Computed values

r²SCAN+rVV10 run on GaAsHI [P3m1, No. 156] finished: heat of formation = -0.28 eV/atom
r²SCAN+rVV10 run on ordered LiIn1.75Al0.25GeSb [R3m, No. 160] finished: heat of formation = -0.25 eV/atom
optB86b-vdW run on AcN [R3m, No. 160] finished: volume per atom = 21.0 Å^3/atom
DFT (PBEsol) run on Nb6SnBaRb6O21 [R3, No. 146] finished: minimum principal strain per unit electric field along the polar axis = 7.8 pC/N, k²_max (thickness-shear mode) = 81.2 %, maximum effective transverse piezoelectric coefficient e31,f = 13.54 C/m2, maximum energy harvesting figure of merit e31,f²/ε = 104.6 GPa
DFT (PBEsol) run on (210)-oriented Nb2Ta13 surface [P42/mnm, No. 136] finished: surface energy γ = 2.83 J/m²
DFT (r2SCAN) run on NaZrSe2 [R-3m] finished: volume per atom = 22.6 Å^3/atom
ensemble Monte Carlo (on r²SCAN's valleys corrected by HSE06) run on Li3MgGeP3 [Cc], bands: hse06, direction: fastest, kelvin: 300, field: 100, length: 50 finished: Monte Carlo electron mobility along the field = 82 cm²/Vs
r²SCANh run on SrTeO3 [P21/c] finished: theoretical electronic band gap = 4.65 eV
r²SCAN+rVV10 run on ZnBe2Te3 [P3m1], temperature: 300 finished: phonon thermal conductivity κph in the direction where it is highest, from the Boltzmann equation with r2SCAN at 300 K = 26.30 W m-1 K-1, average LTC at 300 K excluding isotope scattering, from r2SCAN Boltzmann transport calculations = 26.53 W m-1 K-1, 4-phonon to total scattering rate ratio for heat-carrying modes (phonon BTE, r2SCAN, 300 K) = 10.0 %, thermal-conductivity-weighted median phonon mean free path at 300 K from r2SCAN BTE calculations = 109.5 nm, lattice thermal conductivity κa at 300 K from r2SCAN BTE calculations = 26.30 W m-1 K-1, lattice thermal cond. κ_latt ∥ b (T = 300 K, r2SCAN, Boltzmann eq.) = 26.30 W m-1 K-1
r²SCAN+rVV10 run on AlTlMgGeAs4 [I-4, No. 82] finished: mass per unit volume = 5.17 g/cm³, energy relative to competing phases = 43 meV atom⁻¹, atomisation energy per atom = 3.32 eV/atom
perturbation theory (r²SCAN) run on AlAuTe2 [Ibam, No. 72], temperature: 600, bands: hse06, carriers: electrons, doping: 19 finished: AMSET input high-frequency relative permittivity = 8.3
the Boltzmann equation for a metal (on r²SCAN's electron-phonon coupling, with PBEsol's spin-orbit correction) run on YSn2 [Cmcm], spin-orbit: if heavy finished: phonon-limited electrical resistivity at 300 K (r2SCAN, including any spin-orbit correction) = 22.47 μΩ cm, phonon-limited resistivity along the most conductive direction at 300 K = 16.11 μΩ cm, ratio of the largest to the smallest principal resistivity = 2.08, r2SCAN electron mean free path at 300 K, including any spin-orbit correction = 7.8 nm, r2SCAN Drude scattering time τ of electrons at 300 K, including any SOC correction = 9.1 fs, r2SCAN square-wire resistivity ρ (w = 8 nm, T = 300 K, any SOC correction included) = 30.4 μΩ cm
DFT (r2SCAN) run on Nb4TiN10 [P4/mmm, No. 123] finished: volume per atom = 11.8 Å^3/atom
DFT (r2SCAN) run on FeMn3Ge2 [Ibam, No. 72] finished: heat of formation = -0.16 eV/atom
r²SCAN+U run on ScMnO3 [P63cm, No. 185] finished: G-modulus = 78 GPa, elastic modulus = 207 GPa
AMSET without the carriers' screening of phonons (r²SCAN's bands fitted to HSE06's, with spin-orbit coupling) run on Bi2InNi3Zr2Y [Imm2, No. 44], temperature: 900, bands: hse06, carriers: electrons, doping: 19 finished: n-type Seebeck coefficient S (10¹⁹ cm⁻³, 900 K, AMSET) = -232 uV/K, peak n-type thermoelectric power factor S²σ at 900 K from AMSET = 108.4 μW/(cm K²), peak n-type thermoelectric power factor S²σ at 900 K along the most favorable axis, from AMSET = 140.9 μW/(cm K²), AMSET n-type PF_best/PF_worst at 900 K and the optimal doping for the best axis = 1.5, maximum n-type thermoelectric figure of merit at 900 K for an assumed κL = 1.86
DFT (PBEsol) run on Cu5Rb3Se5 [C2221, No. 20], wavelength: 2480, thickness: 10 finished: a* value = 0.00, yellowness (b*) = -18, CIELAB chroma C*ab = 18, solar absorptance of a flat surface = 66 %, visible light transmittance of a film 10 nm thick = 95 %, hyperbolic window width ΔE = 1.15 eV
DFT (r2SCAN) run on MoO2Br2 [Cm, No. 8] finished: heat of formation = -1.37 eV/atom [experiment: MoO2Br2 (phase not stated): formation enthalpy = -150.4 kcal/mol (298 K)]
DFT (r2SCAN) run on Sc2AsSe [R-3m, No. 166] finished: net magnetic moment μ = 0.00 μB per atom
r²SCAN, from the optical spectrum run on Ca11Bi2O11 [Pmna] finished: intraband plasma energy ħω_p = 1.59 eV
DFT (r2SCAN) run on HgCsSbTe3 [Pbca, No. 61] finished: phonon thermal conductivity κph in the direction where it is highest, from the Boltzmann equation with r2SCAN at 300 K = 0.42 W m-1 K-1
r²SCAN+rVV10 run on Ca4CoHf5Ti5TaO28 [P1] finished: heat of formation = -3.46 eV/atom
DFT (r2SCAN) run on Re5MoB2 [Amm2, No. 38] finished: 58.4 nm reflectivity calculated with time-dependent DFT = 43.0 %, 30.4 nm reflectivity calculated with time-dependent DFT = 0.51 %, inverse absorption coefficient α⁻¹ at 58.4 nm from time-dependent density functional theory = 4.4 nm, inverse absorption coefficient α⁻¹ at 30.4 nm from time-dependent density functional theory = 22.1 nm
hybrid DFT (HSE06) run on NiNd2O4 [P42/ncm, No. 138] finished: highest Γ-point phonon frequency without LO–TO splitting (HSE06) = 709 cm-1, Raman scattering efficiency of the strongest peak above 50 cm⁻¹ (HSE06) = 90.6 10⁻⁹ per cm and steradian, HSE06 differential Raman cross section per unit volume summed over all non-LO lines above 50 cm⁻¹ = 387.5 10⁻⁹ per cm and steradian, area of the dominant Raman line normalised to that of the whole spectrum, from the HSE06 hybrid functional = 23 %